{"formula": "(11-20)-oriented trigonal GaInSb2 surface", "sg": "P3m1", "case": "slab thickness = 4.5 Å", "xc": "PBE", "electron affinity [eV]": 3.7}
{"formula": "Hf2SnS6", "case": "two-dimensional structure", "xc": "HSE06", "electron affinity [eV]": 5.2}
{"formula": "(11-20)-oriented WZ AlAs surface", "case": "slab thickness = 12.0 Å", "xc": "PBE0@PBE", "electron affinity [eV]": 3.3, "expt.": "AlAs (F-43m): electron affinity 3.5 eV (approximate value)"}
{"formula": "(10-10)-oriented hexagonal MgTe surface", "sg": "P6_3mc", "case": "slab thickness = 11.8 Å", "xc": "PBEsol", "electron affinity [eV]": 3.8}
{"formula": "(10-10)-oriented trigonal KAgBr2 surface", "sg": "P-3m1", "case": "slab thickness = 7.3 Å", "xc": "HSE06@PBE", "electron affinity [eV]": 2.8}
{"formula": "(010)-oriented monoclinic ZrHfO4 surface", "sg": "P2_1/m", "case": "slab thickness = 6.9 Å", "xc": "MS2", "electron affinity [eV]": 2.3}
{"formula": "(100)-oriented orthorhombic IrSbS surface", "sg": "Pmn2_1", "case": "slab thickness = 3.8 Å", "xc": "LDA", "electron affinity [eV]": 4.7}
{"formula": "(110)-oriented orthorhombic NaGe2N3 surface", "sg": "Cmc2_1", "case": "slab thickness = 15.1 Å", "xc": "PBE", "electron affinity [eV]": 2.7}
{"formula": "(11-20)-oriented rhombohedral KYS2 surface", "sg": "R-3m", "case": "slab thickness = 4.1 Å", "xc": "HSE06", "electron affinity [eV]": 2.0}
{"formula": "(100)-oriented tetragonal HfO2 surface", "sg": "P4_2/nmc", "case": "slab thickness = 16.2 Å", "xc": "rev-vdW-DF2", "electron affinity [eV]": 2.3, "expt.": "HfO2 (phase not stated): electron affinity 2.7 eV"}
{"formula": "(0001)-oriented hexagonal La2O3 surface", "case": "slab thickness = 6.2 Å", "xc": "PBE+D4", "electron affinity [eV]": 1.8, "expt.": "La2O3 (P-3m1): electron affinity 1.9 eV"}
{"formula": "trigonal PtS2", "sg": "P-3m1", "case": "two-dimensional structure, thickness of 3 layers", "xc": "PBEsol", "electron affinity [eV]": 4.7}